Simulation summary

reaction Ir(MeCp)(cod)* → Ir(cyclo[CH2CH2CHCHCH2CHCHCH])(MeCp)* + H* on Ir(100), cod: 1,5-cyclooctadiene
functional: rev-vdW-DF2
carbon-hydrogen distance in the activated complex (bond being broken): 1.46 angstrom
ν‡ (magnitude of the imaginary frequency, fixed slab): 786 cm-1
Bader charge on the adsorbate in the transition state (net): 0.31 e
zero-point energy correction to the forward activation energy: -0.14 eV

the reaction (CH3)2NNH2* → CH3N(CH2)NH2* + H* on Mo(110) precovered with 5.3 Br per nm², 1.12 nm² cell
functional: rev-vdW-DF2
carbon-hydrogen distance in the activated complex (bond being broken): 1.44 angstrom
ν‡ (magnitude of the imaginary frequency, fixed slab): 1044 cm-1
Bader charge on the adsorbate in the transition state (net): -0.24 e
zero-point energy correction to the forward activation energy: -0.16 eV

reaction Mo((CH3)3CN)2(N(CH3)2)2* → Mo((CH3)3CN)2(CH3NCH2)(N(CH3)2)* + H* on Si-terminated tetragonal MoSi2(112) precovered with 4.8 H per nm², in-plane cell area 1.65 nm²
functional: rev-vdW-DF2
remark: the barrier may be far too high, as the path may not begin at the reactant's lowest pose; the surface itself rearranges; the layer rearranges into a higher form than its reference, and a lower one may exist
carbon-hydrogen distance in the activated complex (bond being broken): 1.71 angstrom
ν‡ (magnitude of the imaginary frequency, fixed slab): 563 cm-1
Bader charge on the adsorbate in the transition state (net): -2.04 e
zero-point energy correction to the forward activation energy: -0.08 eV